When W substituting for Ta (site 2 of 2) in Ta4VMoC4 (P-1) (1 in 12) is calculated with r2SCAN meta-GGA, the a-axis length is 3.091 Å, the b is 5.366 Å, the unit-cell edge length c is 7.505 Å and the relative variation of the volume per atom is -0.598 %.
We ran HSE06 hybrid DFT on double perovskite Ca2FeOsO6 and found that its largest local spin magnetic moment μ_spin is 4.183 μ_B.
We ran r2SCAN meta-GGA on the (110) surface of wolframite-type ScTaO4 (P2/c) (11.0 Å film) and found that its surface formation energy is 1.61 J/m².
When Li substituting for Pd in PrPd2Si2 (I4/mmm) (25% Li) is calculated with DFT (PBEsol) (remark: not the ground state; doubtful: the run may have ended in a false, metastable or unconverged electronic or spin state), the a-axis length is 4.117 Å, the unit-cell edge length c is 10.09 Å and the relative variation of the volume per atom is 0.041 %.
We ran r²SCAN+rVV10 on Sr2PdGa10 (I4/mmm) (remark: doubtful: it includes the strain energy of another functional's geometry) and found that its ΔEf is -0.50 eV/atom.
We ran DFT (PBEsol) on tristrontium dibismuthide (Sr3Bi2) (R-3) and found that its C33 is 44.42 GPa, its C44 is 16.82 GPa and its ν (Hill average) is 0.252.
We ran EAM (force field) on a Fe4Co3Pd(110) slab (I41/amd) (6.1 Å slab) and found that its surface formation energy is 1.70 J/m².
We ran EAM (force field) on Ti5Ta (P-62m) (remark: doubtful: the cell is unstable against strain in DFT) and found that its incompressibility is 109 GPa.
When a CdHg4Se2Te3(100) slab (I-4m2) (9.0 Å slab) is calculated with r2SCAN meta-GGA, the surface formation energy is 0.17 J/m².
When an Au5Ag4Zn4(110) slab (I4/m) (7.1 Å slab) is calculated with HSE06 hybrid DFT, the vacuum work function is 3.91 eV.
We ran r²SCAN+D3(BJ)-ATM on the point defect Ir_Al in double perovskite strontium aluminum niobate (on 1 of 4 sublattice sites) and found that its theoretical largest spacing between adjacent energy levels near the Fermi level is 2.253 eV and its theoretical E_LUMO − E_HOMO is 2.253 eV.
We ran r²SCAN+SOC on the point defect In_Al in ZrNbAlC (P63mc) (on 1 of 8 sublattice sites) and found that its N(E) within ~0.4 eV of EF is 0.336 states/eV per atom.
When Nb4WMo5 (P4/mmm) is calculated with SevenNet-0 (machine-learned potential), the incompressibility is 227 GPa.
We ran HSE06 hybrid DFT on a thin (10-10)-oriented layer of LaNi2Ga (≈11-Å-thick layer with the outermost La substituted by Lu, indices in the ordered crystal's lattice basis) and found that its theoretical bandgap is 0.00 eV.
We ran DFT-LDA on Hf2Se3Te (Pm) and found that its N(E) within ~0.2 eV of EF is 0.109 states/eV per atom.
When Ti2Ni2Sn (P42/mnm) is calculated with MACE-MPA-0 (machine-learned potential), the incompressibility is 138 GPa.
We ran AM05 on FeCo4Ni8 (C2/m) and found that its N(E) within ~0.4 eV of EF is 1.196 states/eV per atom, its spin polarisation near the Fermi level is -62.95 % and its largest local spin magnetic moment μ_spin is 2.592 μ_B.
When a (10-10) film of Ca2Ag (about 7 Å thick) is calculated with HSE06 hybrid DFT, the vacuum work function is 2.77 eV.
We ran r2SCAN meta-GGA on a Zr2TiGa2(101) slab (P4/mbm) (5.0 Å slab) (remark: doubtful) and found that its surface formation energy is 2.03 J/m².
We ran r2SCAN meta-GGA on a thin (110)-oriented layer of TiAu2Al (thickness: approx. 9 Å) and found that its magnetic moment per atom is 0.33 μ_B/atom.
We ran SevenNet-l3i5+D3(BJ) (machine-learned potential) on the point defect Vac_As^{0} (site 3 of 5) in Al7P2As5 (Cm) (42-site supercell, all Δμ = 0 relative to the elemental phases) and found that its E_form is 3.51 eV.
When the (100) surface of CaMnOS (Cmc21) (3.7 Å film) is calculated with r²SCAN+rVV10 (remark: not the ground state; doubtful: it includes the strain energy of another functional's geometry), the surface formation energy is 0.91 J/m².
We ran r²SCAN+D3(BJ) on the point defect Vac_Pd^{0} (11-fold site) in MgPd5Ga (P4/mmm) (28-site supercell, all Δμ = 0 relative to the elemental phases) and found that its E_form is 1.31 eV.
We ran r2SCAN meta-GGA on a neutral Rh vacancy in La2Rh2Pd4B (P4/mmm) (36-atom cell) and found that its average outward displacement of the defect's nearest neighbors is -0.018 Å and its maximum host-atom displacement Δr_max is 0.095 Å.